{"compound": "Pd12Pt3Zn", "space_group": "P4/mmm", "method": "DFT (r2SCAN)", "magnetic moment [μB per atom]": 0.25}
{"compound": "MgTi2O4", "space_group": "#4", "method": "r²SCAN+U", "nearest neighbours (Ti–O) [Å]": 1.91, "nearest neighbours (Mg–O) [Å]": 2.04}
{"compound": "C4H6O3", "space_group": "#14", "method": "r²SCAN+rVV10", "elastic constant (C11) [GPa]": 24.9, "elastic constant (C12) [GPa]": 10.6, "elastic constant (C13) [GPa]": 8.3, "elastic constant (C22) [GPa]": 29.8, "elastic constant (C23) [GPa]": 4.5, "elastic constant (C33) [GPa]": 34.1}
{"compound": "HfAs2", "space_group": "#129", "method": "DFT (r2SCAN)", "states at the Fermi level per eV per atom of its element (Hf 5d)": 0.33, "states at the Fermi level per eV per atom of its element (As 4s)": 0.034, "states at the Fermi level per eV per atom of its element (As 4p)": 0.29}
{"compound": "Tl3CrS3", "space_group": "#11", "method": "r²SCAN+rVV10", "gap slope with pressure [meV/GPa]": -144, "theoretical gap slope with log volume [eV]": 4.85, "theoretical least direct gap slope with log volume [eV]": 1.26, "log moment slope with log volume": 0.19, "hydrostatic bulk modulus [GPa]": 33.6}
{"compound": "Ra2LuMoO6", "space_group": "Immm", "method": "r²SCAN+U shifted to the HSE06 gap", "theoretical onset above band gap [eV]": 0.55, "onset of direct absorption at 10 per μm [eV]": 1.66, "direct absorption at 589 nm [per μm]": 0.23, "efficiency of an ideal solar cell 0.5 μm thick by direct absorption [%]": 10.5}
{"compound": "La6Sb2PTe3", "space_group": "C2/m", "method": "r²SCAN+rVV10", "states at the Fermi level per eV per atom of its element (Te 5p)": 0.064}
{"compound": "La3Mo2N6", "space_group": "#139", "method": "DFT (r2SCAN)", "volume [Å³ per atom]": 14.6}
{"compound": "C22H28MnN4O6", "space_group": "#2", "method": "r²SCAN+rVV10", "elastic constant (C44) [GPa]": 7.6, "elastic constant (C55) [GPa]": 15.6, "elastic constant (C66) [GPa]": 5.6, "elastic constant (C14) [GPa]": -1.3, "elastic constant (C15) [GPa]": 6.7, "elastic constant (C16) [GPa]": 3.0}
{"compound": "RbAsBrF3", "space_group": "#2", "method": "DFT (r2SCAN)", "mean Bader charge (Rb) [e]": 0.91, "mean Bader charge (As) [e]": 1.94, "mean Bader charge (Br) [e]": -0.68, "mean Bader charge (F) [e]": -0.72}
{"compound": "CrFe2CoP2", "space_group": "#26", "method": "DFT (r2SCAN)", "electrons per atom (filled shells, Cr 3d)": 5.2, "band centre from the Fermi level (filled shells, Cr 3d) [eV]": -2.45, "electrons per atom (filled shells, Fe 3d)": 6.8, "band centre from the Fermi level (filled shells, Fe 3d) [eV]": -2.70, "electrons per atom (filled shells, Co 3d)": 8.0, "band centre from the Fermi level (filled shells, Co 3d) [eV]": -2.41}
{"compound": "SrCuZn3", "space_group": "#63", "method": "DFT (r2SCAN)", "elastic constant (C44) [GPa]": 27.3, "elastic constant (C55) [GPa]": 35.6, "elastic constant (C66) [GPa]": 25.6}
{"compound": "Sr4IrGa3", "space_group": "#25", "system": "Ir-193 Mossbauer data", "method": "DFT (r2SCAN)", "isomer shift against Ir metal (Ir) [mm/s]": 1.37}
{"compound": "Ba4LaNb3O12", "space_group": "#42", "method": "DFT (r2SCAN)", "density [g/cm³]": 6.33}
{"compound": "NbCuP2", "space_group": "#62", "method": "DFT (r2SCAN)", "states at the Fermi level [per eV per atom]": 0.36}
{"compound": "Ni2IrS4", "space_group": "Imma", "method": "hybrid DFT (HSE06)", "theoretical band gap [eV]": 0.00}
{"compound": "ThPt2Si2", "space_group": "P4/nmm", "method": "DFT (r2SCAN)", "mean Bader charge (Th) [e]": 1.96, "mean Bader charge (Pt) [e]": -1.74, "mean Bader charge (Si) [e]": 0.76}
{"compound": "LaIr3Pd2", "space_group": "P6/mmm", "method": "DFT (r2SCAN)", "resistivity times mean free path along worst axis [×10⁻¹⁶ Ω m²]": 12.1}
{"compound": "Ba2Pu2O7", "space_group": "Imma", "method": "DFT (r2SCAN)", "formation energy [eV per atom]": -3.18}
{"compound": "Rh2CuZn3", "space_group": "Cmmm", "method": "DFT (r2SCAN)", "states at the Fermi level per eV per atom of its element (Rh 4d)": 0.24, "states at the Fermi level per eV per atom of its element (Cu 3d)": 0.023, "states at the Fermi level per eV per atom of its element (Zn 3d)": 0.008}
{"compound": "La2ScAlO", "space_group": "#123", "method": "DFT (r2SCAN)", "states at the Fermi level per eV per atom of its element (La 5d)": 1.27, "states at the Fermi level per eV per atom of its element (La 4f)": 0.18, "states at the Fermi level per eV per atom of its element (Sc 3d)": 1.16, "states at the Fermi level per eV per atom of its element (Al 3p)": 0.72, "states at the Fermi level per eV per atom of its element (O 2p)": 0.036}
{"compound": "RbCaCuCl4", "space_group": "P21/m", "method": "r²SCAN+rVV10 shifted to the HSE06 gap", "refractive index at long wavelengths": 1.72, "electronic permittivity": 2.97, "refractive index at 589 nm": 1.75, "birefringence at long wavelengths": 0.043, "birefringence at 589 nm": 0.047, "Abbe number": 42}
{"compound": "W2Mn3Co", "space_group": "#166", "method": "DFT (r2SCAN)", "mean Bader charge (W) [e]": 0.20, "mean Bader charge (Mn) [e]": 0.07, "mean Bader charge (Co) [e]": -0.59}
{"compound": "Cr5Co6Ru", "space_group": "Cmmm", "method": "DFT (r2SCAN)", "magnetisation [T]": 1.63, "spin polarisation at Fermi level [%]": 67}
{"compound": "Y3Cu4Si2", "space_group": "#12", "method": "DFT (r2SCAN)", "electrons per atom (filled shells, Y 4d)": 2.1, "band centre from the Fermi level (filled shells, Y 4d) [eV]": -2.50, "electrons per atom (filled shells, Cu 3d)": 9.7, "band centre from the Fermi level (filled shells, Cu 3d) [eV]": -3.33, "electrons per atom (filled shells, Si 3p)": 3.5, "band centre from the Fermi level (filled shells, Si 3p) [eV]": -2.61}
{"compound": "RbBaF6", "space_group": "#200", "method": "DFT (r2SCAN)", "largest spin moment within a sphere [μB]": 0.48}
{"compound": "Ba2Cu2AlF12", "space_group": "#2", "method": "DFT (r2SCAN)", "elastic constant (C45) [GPa]": -3.6, "elastic constant (C46) [GPa]": 0.1, "elastic constant (C56) [GPa]": -1.8}
{"compound": "Hf2TiNi4As4", "space_group": "#6", "method": "DFT (r2SCAN)", "mean Bader charge (Hf) [e]": 1.66, "mean Bader charge (Ti) [e]": 1.42, "mean Bader charge (Ni) [e]": -0.22, "mean Bader charge (As) [e]": -0.96}
{"compound": "K2BaAcF8", "space_group": "#119", "method": "DFT (r2SCAN)", "volume [Å³ per atom]": 19.1}
{"compound": "C2H6O6Sr", "space_group": "#19", "method": "r²SCAN+rVV10", "hole mass (along c) [m_e]": 20, "hole mass (along a) [m_e]": 21, "hole mass (along b) [m_e]": 25}
{"compound": "CuMnVS4", "space_group": "#74", "method": "DFT (r2SCAN)", "shear modulus [GPa]": 40.5, "Young's modulus [GPa]": 106, "Poisson ratio": 0.31, "density [g/cm³]": 4.12, "hydrostatic bulk modulus [GPa]": 92.9, "universal anisotropy index": 0.14}
{"compound": "AgMn3Cr8S16", "space_group": "#160", "method": "DFT (r2SCAN)", "nearest neighbours (Mn–S) [Å]": 2.36, "nearest neighbours (Cr–S) [Å]": 2.38, "nearest neighbours (Ag–S) [Å]": 2.45}